DFT-r2SCAN gives tetragonal AlPdLaN (P4/nmm) an interband ε2 (3 eV) of 6.1 and an interband ε2 (5 eV) of 6.7.

DFT-r2SCAN predicts that cubic CuRh₂Ta (Fm3̄m) has an interband ε2 (3 eV) of 22 and an interband ε2 (5 eV) of 9.1.

DFT-r2SCAN gives tetragonal AlNi₇Sb₂As₂ (I4/mmm) an interband ε2 (3 eV) of 11 and an interband ε2 (5 eV) of 7.2.

DFT-r2SCAN gives orthorhombic W₂VSi₆ (C222) an interband ε2 (3 eV) of 18 and an interband ε2 (5 eV) of 25.

DFT-r2SCAN gives rhombohedral Al₇Mg₂Sr₃ (R3̄m) an interband ε2 (0.5 eV) of 71, an interband ε2 (0.75 eV) of 54, an interband ε2 (1 eV) of 40, an interband ε2 (1.25 eV) of 33, an interband ε2 (1.5 eV) of 26 and an interband ε2 (2 eV) of 23.

DFT-r2SCAN predicts that γ′-Co₃Ti has an interband ε2 (0.5 eV) of 8.7, an interband ε2 (0.75 eV) of 29, an interband ε2 (1 eV) of 29, an interband ε2 (1.25 eV) of 26, an interband ε2 (1.5 eV) of 35 and an interband ε2 (2 eV) of 45.

DFT-r2SCAN predicts that trigonal In₃Pd₄Hf₂ (P3̄m1) has an interband ε2 (0.5 eV) of 44, an interband ε2 (0.75 eV) of 35, an interband ε2 (1 eV) of 39, an interband ε2 (1.25 eV) of 31, an interband ε2 (1.5 eV) of 19 and an interband ε2 (2 eV) of 14.

DFT-r2SCAN predicts that ScPdAl (P-62m) has an interband ε2 (0.5 eV) of 28, an interband ε2 (0.75 eV) of 26, an interband ε2 (1 eV) of 32, an interband ε2 (1.25 eV) of 40, an interband ε2 (1.5 eV) of 25 and an interband ε2 (2 eV) of 26.

DFT-r2SCAN predicts that cubic GaCaF₆ (Fm3̄m) has an interband ε2 (0.5 eV) of 6.3, an interband ε2 (0.75 eV) of 0.82, an interband ε2 (1 eV) of 0.14, an interband ε2 (1.25 eV) of 0.05, an interband ε2 (1.5 eV) of 0.01 and an interband ε2 (2 eV) of 0.00.

DFT-r2SCAN predicts that monoclinic Cu₂Pd₂As (C2/c) has an interband ε2 (0.5 eV) of 93, an interband ε2 (0.75 eV) of 54, an interband ε2 (1 eV) of 33, an interband ε2 (1.25 eV) of 26, an interband ε2 (1.5 eV) of 22 and an interband ε2 (2 eV) of 18.

DFT-r2SCAN predicts that monoclinic Pd₇Mg₃As₄ (C2/m) has an interband ε2 (0.5 eV) of 57, an interband ε2 (0.75 eV) of 36, an interband ε2 (1 eV) of 29, an interband ε2 (1.25 eV) of 24, an interband ε2 (1.5 eV) of 21 and an interband ε2 (2 eV) of 17.

DFT-r2SCAN gives monoclinic Ga₂Pd₃Sr₂ (C2/m) an interband ε2 (0.5 eV) of 43, an interband ε2 (0.75 eV) of 36, an interband ε2 (1 eV) of 31, an interband ε2 (1.25 eV) of 20, an interband ε2 (1.5 eV) of 15 and an interband ε2 (2 eV) of 9.1.

DFT-r2SCAN gives Mg5Ru (C2/m) an interband ε2 (0.5 eV) of 44, an interband ε2 (0.75 eV) of 41, an interband ε2 (1 eV) of 31, an interband ε2 (1.25 eV) of 28, an interband ε2 (1.5 eV) of 23 and an interband ε2 (2 eV) of 20.

DFT-r2SCAN gives tetragonal AlY₂LaN (P4/mmm) an interband ε2 (3 eV) of 8.6 and an interband ε2 (5 eV) of 6.0.

DFT-r2SCAN predicts that tetragonal Ga₆ZrY (P4/mmm) has an interband ε2 (3 eV) of 16 and an interband ε2 (5 eV) of 8.5.

r²SCAN+rVV10 gives La3CoSb (Pm-3m) an interband ε2 (3 eV) of 16 and an interband ε2 (5 eV) of 8.6.